Simulation summary

the reaction Ni(CH2CHCH2)(Cp)* → Ni(cyclo[CCHCHCHCH])(CH2CHCH2)* + H* on Al-terminated Ni2Al3(10-11) was studied in RPBE//rev-vdW-DF2 (remark: this method puts whole depositions too far uphill; an adsorbate's ring lies on the surface, and has nearly left its metal), where its reaction energy (each species adsorbed separately) equals -1.93 eV.
c-[CCHCH2CHCCHCH2CH]* + O* → c-[CCCH2CHCCHCH2CH]* + OH* on Pt(111) was studied in rev-vdW-DF2 (remark: not checked against measurements), where its reaction energy (each species adsorbed separately) equals 0.23 eV.
the reaction Al(EtCp)Cl2* → AlCl2* + (EtCp)* on Al/Ru-terminated RuAl(110) was studied in rev-vdW-DF2 (remark: this method puts whole depositions too far uphill; an adsorbate's ring lies on the surface, and has nearly left its metal), where its reaction energy (each species adsorbed separately) equals 0.04 eV.
*CHCHCCH + *O → *CHCCHC + *OH on Ir(100) was studied in RPBE//rev-vdW-DF2 (remark: not checked against measurements), where its reaction energy (each species adsorbed separately) equals 0.14 eV.
Within rev-vdW-DF2, the reaction Hf(cyclo[CCHCHCHCH])(NH)Cl* → Hf(cyclo[CCHCHCHCH])(NH)* + Cl* on Hf/N-terminated HfN(100) (remark: this method puts whole depositions too far uphill) is found to have a reaction energy (each species adsorbed separately) of 0.61 eV.
Within RPBE//rev-vdW-DF2, N2O* decomposition to N2* and O* on the (110) face of molybdenum carrying 2.3 acetylacetonate groups per square nanometer (1.75 nm² cell, acac: acetylacetonate) (remark: not checked against measurements; the layer rearranges into a higher form than its reference, and a lower one may exist; an adsorbed state may be short-lived; it may split as it lands; the layer has a lower arrangement that the search missed) is found to have a reaction energy (each species adsorbed separately) of -2.76 eV.
Ni(CO)4* decomposition to Ni(CO)3* + CO* on an Ni-terminated δ-Ni2Si(100) slab with axes labelled so that b < a < c was studied in optB88-vdW//rev-vdW-DF2 (remark: this method puts whole depositions too far uphill), where its reaction energy (each species adsorbed separately) equals -1.71 eV.
The reaction Si-OH + CH3OH → Si-OCH3 + H2O of one molecule with one Si-OH bond in SiO2 glass with six Si atoms per OH group (represented by Si36O75H6) (attack at Si with 4 O nearest neighbors, breaking a typical 1.61 Å bond to O, which has 1 H and 1 Si as neighbors and a bond angle of 123°) was studied in rev-vdW-DF2 on r²SCAN+rVV10 geometries (remark: the same calculation in r2SCAN+rVV10 missed its lab check on reaction energies; the glass is a bond-switching model), where its reaction energy (from the free gas and the empty glass, with the by-product removed to the gas, negative if favourable) equals 0.10 eV.
Within rev-vdW-DF2//r²SCAN+rVV10, the etch step *Al + *NH2 + HBr(g) → *Al-Br + NH3(g) (HBr turning NH2 into NH3; once the site has reacted with 1 HBr) on AlN(10-10) with each surface Al terminated by one F and each surface N by one H (0.93 nm² surface cell) (remark: not checked against measurements; other bonds change too; the reference surface relaxed to a lower form) is found to have a reaction energy (from the separated reactants to the separated products, at the best site found) of 0.41 eV.
Within r²SCAN+rVV10//rev-vdW-DF2, HI(ads) → H(ads) + I(ads) over Ru(0001) at 6.9 nm⁻² CH3 precoverage (surface cell area 1.02 nm²) (remark: not checked against measurements) is found to have a reaction energy (each species adsorbed separately) of -2.31 eV.
The reaction Ge-Se + CH3OH → Ge-OCH3 + H-Se of one molecule with one Ge-Se bond in amorphous GeSe (at one 2.42 Å bond picked as typical, with the attacked Ge bonded to 3 Se and 1 Ge, and the leaving Se to 2 Ge at an angle of 93° to the bond) was studied in PBE0-D3(BJ) on r²SCAN+rVV10 geometries (remark: the same calculation in r2SCAN+rVV10 missed its lab check on reaction energies; a learned potential made the glass; other bonds change too), where its reaction energy (from the free gas and the empty glass, negative if favourable) equals 1.59 eV.
The reaction Si-Si + HBr → Si-Br + H-Si of one molecule with one Si-Si bond in amorphous SiO_x (x = 1.75) in a supercell of composition Si40O70 (single site chosen for a low-energy TS: bond length 2.32 Å, Si under attack bound to 3 O and 1 Si, departing Si bound to 3 O and 1 Si with angles of 104°, 114° and 115° to that bond) was studied in r²SCAN+rVV10 (remark: this method missed its lab check on reaction energies; the glass is a bond-switching model; other bonds change too), where its reaction energy (from the free gas and the empty glass, negative if favourable) equals 0.11 eV.